Calculations on SrCuGaN (space group P4/nmm) with LDA yield a theoretical band gap of 0.00 eV.

Calculations on CrCo$_3$Ni (space group #8) with r²SCAN (remark: doubtful) yield a formation energy of 0.11 eV per atom.

Calculations on BaSiS$_3$ (space group #12) with LDA yield an electron effective mass of 0.72 electron masses.

Calculations on Au$_2$Pb$_2$BiSb (space group #115) with PET-OMAD-S (machine-learned potential) yield a volume of 27.5 Å³ per atom.

Calculations on ordered Cd$_{0.75}$Zn$_{0.25}$Se$_{0.75}$Te$_{0.25}$ (space group #6) (-1.6% (010) biaxial strain) with Stillinger-Weber (force field) (remark: without LO-TO splitting) yield a highest zone-center phonon of 307 cm⁻¹.

Calculations on Ru$_3$Pt (space group #221) with WC yield a density of states within about 0.4 eV of the Fermi level of 1.022 states/eV per atom.

With HSE06, we obtain for CsKAgSb (space group P21/m) (-3.6% biaxial strain in the (001) plane, other dimensions held) a theoretical band gap of 1.59 eV.

Calculations on CdGa4P4Se (space group R3m) with r2SCAN+SOC yield a volume of 21.6 Å³ per atom.

Calculations on In$_4$GeS$_3$ (space group #139) (uniaxial strain ∥ [100]: +2%) with PET-OMat-S (machine-learned potential) yield an energy relative to the unstrained cell of 2.250 meV/atom and a uniaxial stress, positive in tension of 1.522 GPa.

Calculations on NbVMo$_2$ (space group #123) with AM05 yield a density of states within about 0.2 eV of the Fermi level of 0.664 states/eV per atom and a mean Fermi velocity of 6.843 10⁵ m/s.

Calculations on pyrochlore La$_2$Hf$_2$O$_7$ (space group #227) with DD-RSH-CAM yield a theoretical band gap of 7.31 eV. In the lab, La2Hf2O7 (Fd-3m) shows a band gap of 5.6 eV (film, photoconductivity).

With r²SCAN, we obtain for Mn$_2$CdGe (space group #107) a theoretical band gap of 0.00 eV.

With HSE06, we obtain for ScHf$_2$Zr$_2$ (space group #12) a volume of 23.4 Å³ per atom.

With PET-MAD-S 1.6 (machine-learned potential), we obtain for CuAl$_5$ (space group #140) a shear modulus (Hill average) of 38.62 GPa, a Young's modulus (Hill average) of 101.7 GPa, an elastic constant C11 of 147.0 GPa, an elastic constant C12 of 51.64 GPa, an elastic constant C13 of 67.68 GPa and an elastic constant C33 of 169.3 GPa.

Calculations on ordered SnSi$_{1.5}$Ge$_{0.5}$C$_2$ (space group #160) (external pressure of 1.5 GPa) with r²SCAN yield a lattice constant a of 3.405 Å, a lattice constant c of 42.87 Å, a density of 5.121 g/cm³, a mean distance to the nearest neighbour of 2.004 Å, a shortest distance from Sn to its first shell of neighbours of 2.123 Å and a longest distance from Sn to its first shell of neighbours of 2.216 Å.

Calculations on MgSc$_3$Ru$_2$ (space group #123) with PBEsol yield a volume of 18.4 Å³ per atom.